Simulation summary

Q: What does r2SCAN with hybrid band edges give for a B0.5Hf0.5O1.07N0.46 gate dielectric on GaN (remark: a learned potential made the glass)?
A: The hole barrier is 0.238 eV.

Task: estimate the r2SCAN with HSE06 band edges result for crystalline MoTaN2 on amorphous HfSiO4 with 4.5 O/nm² between them (remark: a learned potential made the glass; doubtful).
Answer: hole barrier 3.732 eV

Task: estimate the r2SCAN with HSE06 band edges result for AlBe on amorphous SiO2 (remark: a learned potential made the glass; doubtful).
Answer: hole barrier 5.376 eV

Task: estimate the r2SCAN with HSE06 band edges result for Os3Fe on top of ZrO2 (remark: a learned potential made the glass; doubtful).
Answer: hole barrier 3.393 eV

Q: What does r2SCAN with hybrid band edges give for a Si0.7Ta0.3O1.84N0.2 gate dielectric on 4H-SiC (remark: a learned potential made the glass)?
A: The hole barrier is 1.717 eV.

Q: What does r2SCAN with hybrid band edges give for an Y0.8Ta0.2O1.7 gate dielectric on GaN (remark: a learned potential made the glass)?
A: The hole barrier is 1.203 eV.

Task: estimate the r2SCAN with HSE06 band edges result for largely disordered Y3Zn on top of Al2O3, interfacial oxygen 2 nm⁻² (remark: a learned potential made the glass; doubtful).
Answer: hole barrier 5.066 eV

Task: estimate the r2SCAN with HSE06 band edges result for Co3Tc on amorphous SiO2 (remark: a learned potential made the glass; doubtful).
Answer: hole barrier 5.015 eV